First-principles data

| Compound | Symmetry | Method | Shortest distance from Sr to its first shell of neighbours [Å] | Longest distance from Sr to its first shell of neighbours [Å] |
|---|---|---|---|---|
| Sr$_2$CuWO$_6$ | C2/m | r²SCAN | 2.486 | 2.758 |